At the rev-vdW-DF2 level, the reaction CN* → C* + N* on Al/Co-terminated CoAl(110) precovered with 3.3 I per nm² (0.91 nm² cell) shows a C-N distance in the transition state (breaking bond) of 1.92 Å, a magnitude of the transition state's imaginary frequency (rigid slab) of 346 cm-1, a net Bader charge on the adsorbate in the transition state of -2.55 e and a zero-point correction to the forward barrier of -0.05 eV.

According to rev-vdW-DF2, the elementary step HCN* + * → CH* + N* on NiAl(100) with Al termination has a C-N distance in the transition state (breaking bond) of 2.27 Å, a magnitude of the transition state's imaginary frequency (rigid slab) of 321 cm-1, a net Bader charge on the adsorbate in the transition state of -3.18 e and a zero-point correction to the forward barrier of -0.07 eV.

At the rev-vdW-DF2 level, *CH2NH → *CH2 + *NH on the Al-terminated (10-11) facet of Ni2Al3 shows a C-N distance in the transition state (breaking bond) of 2.24 Å, a magnitude of the transition state's imaginary frequency (rigid slab) of 398 cm-1, a net Bader charge on the adsorbate in the transition state of -2.10 e and a zero-point correction to the forward barrier of -0.13 eV.